{"compound": "a shorted capacitor of wurtzite Al0.67Sc0.33N (0001) between N-ended ZrN(111) electrodes", "system": "8 cation planes thick, ordered alloy with zigzag chains of the rarer cation, rock-salt ZrN strained to fit the film, abrupt single-domain model", "method": "r²SCAN+rVV10", "remark": "not checked against measurements; an electrode reconstructed", "out-of-plane polarization in the film's middle as a share of the bulk's [%]": 96}
{"compound": "wurtzite-phase Al0.67Sc0.33N (0001) layer between two grounded N-terminated NbN (111) contacts", "system": "8 cation layers thick, ordered alloy with minority cations in zigzag chains, rock-salt NbN strained to match the film, abrupt interfaces, single domain", "method": "r²SCAN+rVV10", "remark": "not checked against measurements; the electrode is strained by up to 5.0%; an electrode reconstructed", "out-of-plane polarization in the film's middle as a share of the bulk's [%]": 100}
{"compound": "a shorted capacitor of polar (Pca21) Hf0.5Zr0.5O2 (001) between W(110) electrodes", "system": "8 cation planes thick, ordered alloy, bcc W strained to fit the film, abrupt single-domain model, polarization counted from cubic fluorite, with 1/2 H added for each outermost cation at its top interface, polarized away from the top interface", "method": "r²SCAN+rVV10", "remark": "not checked against measurements", "out-of-plane polarization in the film's middle as a share of the bulk's [%]": 104}
{"compound": "ferroelectric Pca2_1 Hf0.5Zr0.5O2(111) film sandwiched between Ru(0001) electrodes under short-circuit conditions", "system": "hcp ruthenium strained onto a cation-ordered film of 6 cation planes, sharp-interface monodomain model, P relative to the cubic CaF₂-type structure, 1/2 nitrogen atom inserted per terminal cation at the upper interface, polarized from bottom to top", "method": "r²SCAN+rVV10", "remark": "not checked against measurements", "out-of-plane polarization in the film's middle as a share of the bulk's [%]": 116}
{"compound": "wurtzite-phase GaN (0001) layer between two grounded Si-terminated NiSi2 (111) contacts", "system": "8 cation layers thick, fluorite-structure NiSi2 strained to match the film, single domain with abrupt interfaces", "method": "r²SCAN+rVV10", "remark": "not checked against measurements; carriers spilled into the film in r2SCAN+rVV10, so barriers and fields reflect a pinned band edge, not the interface", "out-of-plane polarization in the film's middle as a share of the bulk's [%]": 102}
{"compound": "short-circuited Ag(110)/wurtzite AlN(0001)/Ag(110) capacitor", "system": "8 cation layers thick, fcc Ag strained to match the film, abrupt interfaces, single domain", "method": "r²SCAN+rVV10", "remark": "not checked against measurements; the electrode is strained by up to 7.0%; an electrode reconstructed", "out-of-plane polarization in the film's middle as a share of the bulk's [%]": 97}
{"compound": "slab of hexagonal wurtzite Al0.75Sc0.25N(0001) in contact on both sides with the (0001) surface of short-circuited cobalt electrodes", "system": "abrupt-interface single-domain model, film of 8 cation layers, zigzag-chain ordering of the minority cation, hcp Co coherently strained to the film", "method": "r²SCAN+rVV10", "remark": "not checked against measurements; an electrode reconstructed", "out-of-plane polarization in the film's middle as a share of the bulk's [%]": 101}
{"compound": "short-circuited W(110)/wurtzite Al0.67Sc0.33N(0001)/W(110) capacitor", "system": "6-cation-plane alloy film, zigzag-chain minority-cation order, W (bcc) strained to match, abrupt contacts, single-domain state", "method": "r²SCAN+rVV10", "remark": "not checked against measurements; the film is so thin that its interfaces distort its middle", "out-of-plane polarization in the film's middle as a share of the bulk's [%]": 104}
{"compound": "short-circuited Pt(111)/wurtzite Al0.67Sc0.33N(0001)/Pt(111) capacitor", "system": "8 cation planes thick, ordered alloy with zigzag chains of the rarer cation, fcc Pt strained to fit the film, abrupt single-domain model, with Al in place of all the outermost cations at its top interface, polarized toward the top interface", "method": "r²SCAN+rVV10", "remark": "not checked against measurements", "out-of-plane polarization in the film's middle as a share of the bulk's [%]": 100}
{"compound": "ferroelectric Pca2_1 HfO2(001) film sandwiched between Mo(110) electrodes under short-circuit conditions", "system": "4 cation layers thick, bcc Mo strained to match the film, single domain with abrupt interfaces, polarization relative to cubic fluorite", "method": "r²SCAN+rVV10", "remark": "not checked against measurements; rough, as the film has no bulk-like middle", "out-of-plane polarization in the film's middle as a share of the bulk's [%]": 110}
{"compound": "tetragonal (P4mm) PbTiO3(001) sandwiched between short-circuited Pt(001) electrodes", "system": "TiO2-terminated film of 17 cation planes under -2% biaxial strain, fcc Pt electrodes coherently strained to the film, sharp interfaces, monodomain", "method": "r²SCAN+rVV10", "remark": "not checked against measurements", "out-of-plane polarization in the film's middle as a share of the bulk's [%]": 102}
{"compound": "ferroelectric Pca2_1 Hf0.5Zr0.5O2(001) film sandwiched between Mo(110) electrodes under short-circuit conditions", "system": "8 cation planes thick, ordered alloy, bcc Mo strained to fit the film, single domain, polarization counted from cubic fluorite, with Si in place of all the outermost cations at its top interface, polarized away from the top interface", "method": "r²SCAN+rVV10", "remark": "not checked against measurements", "out-of-plane polarization in the film's middle as a share of the bulk's [%]": 95}
{"compound": "tetragonal (P4mm) BaTiO3(001) sandwiched between short-circuited Ag(001) electrodes", "system": "16 cation planes thick, ending in TiO2 below and BaO above, fcc Ag strained to fit the film, abrupt single-domain model, polarized toward the top interface", "method": "r²SCAN+rVV10", "remark": "not checked against measurements; carriers spilled into the film in r2SCAN+rVV10, so barriers and fields reflect a pinned band edge, not the interface", "out-of-plane polarization in the film's middle as a share of the bulk's [%]": 99}
{"compound": "a shorted capacitor of wurtzite Ga0.67Sc0.33N (0001) between Mo-ended MoN(0001) electrodes", "system": "8 cation planes thick, ordered alloy with zigzag chains of the rarer cation, NiAs-type MoN strained to fit the film, single domain", "method": "r²SCAN+rVV10", "remark": "not checked against measurements; an interface reacted", "out-of-plane polarization in the film's middle as a share of the bulk's [%]": 101}
{"compound": "wurtzite-phase Al0.67Sc0.33N (0001) layer between two grounded Ta-terminated TaC (111) contacts", "system": "8 cation layers thick, ordered alloy with minority cations in zigzag chains, rock-salt TaC strained to match the film, abrupt interfaces, single domain", "method": "r²SCAN+rVV10", "remark": "not checked against measurements; carriers spilled into the film in r2SCAN+rVV10, so barriers and fields reflect a pinned band edge, not the interface", "out-of-plane polarization in the film's middle as a share of the bulk's [%]": 91}
{"compound": "MFM capacitor at 0 V (ferroelectric: Pca21 Hf0.5Zr0.5O2 (001), both electrodes: Si-terminated MoSi2 (001))", "system": "8 cation planes thick, ordered alloy, tetragonal MoSi2 strained to fit the film, abrupt single-domain model, polarization counted from cubic fluorite", "method": "r²SCAN+rVV10", "remark": "not checked against measurements", "out-of-plane polarization in the film's middle as a share of the bulk's [%]": 116}